DFT results

- bare C54-TiSi2(001), reaction MoO2Cl2 → MoOCl2* + O* at a full inhibitor layer of 3-hexyne (bound by hexyne → C6H9* + H*; 2.6 per nm²), 1.57 nm² cell: optB88-vdW//r2SCAN+rVV10 (remark: not checked against measurements; the slab has a lower form) adsorbed-product state energy with respect to the isolated reactants -2.09 eV
- the gas-phase reaction Al(CH3CH(CH2)CH3)2(N(CH3)2) → Al(CH3CH(CH2)CH3)(N(CH3)2) + CH3CH(CH2)CH3: PBE0-D3(BJ) (remark: not checked against measurements) reaction enthalpy at 298 K 314.2 kJ mol⁻¹, entropy of reaction at 298 K and 1 bar 201 J/(mol K)